rhombohedral Tl2Nb6VCl18 [R-3]
functional: r2SCAN+U and HSE06
maximum polar-mode LO frequency ωLO: 350 cm^-1

monoclinic InAlCrF6 [C2]
functional: r2SCAN+U and HSE06
maximum polar-mode LO frequency ωLO: 658 cm^-1

orthorhombic Sn2O(CN2) [Pccn]
functional: r2SCAN meta-GGA
maximum polar-mode LO frequency ωLO: 2170 cm^-1

trigonal SrMg2(PO4)2 [P-3]
functional: r2SCAN meta-GGA
maximum polar-mode LO frequency ωLO: 1262 cm^-1